First-principles data

Sc5Ge3 (space group P63/mcm), +1.6% uniaxial strain along [1-100] by GGA-PBEsol → density of states within about 0.4 eV of the Fermi level 0.687 states/eV per atom, energy relative to the unstrained cell 2.904 meV/atom, uniaxial stress, positive in tension 2.929 GPa
cubic W3Ir (space group Pm-3n) by MACE-MPA-0 (machine-learned potential) → bulk modulus 402 GPa